Crystal & System & Theory & Remark & net atomic charge of that N from Bader analysis [e] \\
\hline
N on O's site in amorphous InGaZnO4 of low density (5.24 g/cm³) & charge 0, with N bonded to Ga at 1.89 Å, Zn at 1.95 Å, In at 2.12 Å & r2SCAN meta-GGA & a learned potential made the glass & -1.14 \\